Calculated properties

According to HISS, an O vacancy near the interface of amorphous SiO2 on amorphous InGaZnO4 (0.1 Å into the amorphous SiO2 from interface 2) (remark: one site in one model; a metastable level in HSE06; a nearby site is lower; a lower state of another sort isn't counted; the same calculation in HSE06 missed its lab check) has a thermodynamic charge-state transition energy (+2/+1) measured from the valence band top of amorphous InGaZnO4 of 3.23 eV. According to r2SCAN meta-GGA, substitutional N on an O site near the amorphous Al2O3/amorphous InGaZnO4 interface (mixed Ga/In/Zn coordination (1/2/1), 2.7 Å inside a-InGaZnO4 from interface 2) (remark: one site in one model; a metastable level in HSE06; the glass itself may hold the carrier; includes a wider rearrangement of the stack; the same calculation in HSE06 missed its lab check) has a thermodynamic charge-state transition energy (+2/+1) measured from the valence band top of amorphous InGaZnO4 of 1.24 eV, a thermodynamic charge-state transition energy (+1/0) measured from the valence band top of amorphous InGaZnO4 of 1.48 eV and a thermodynamic charge-state transition energy (0/-1) measured from the valence band top of amorphous InGaZnO4 of 0.55 eV. At the HISS level, oxygen interstitial near the heterointerface of an amorphous HfO2 film on amorphous InGaZnO4 (d = 0.7 Å from interface 2 (a-InGaZnO4 side), Hf_1In_1O_1 neighbour shell at q = +1, Hf_2In_1 at q = -2) (remark: one site in one model; one charge is only metastable; the glass itself may hold the carrier; the same calculation in HSE06 missed its lab check) shows a thermodynamic charge-state transition energy (0/-1) measured from the valence band top of amorphous InGaZnO4 of 3.61 eV.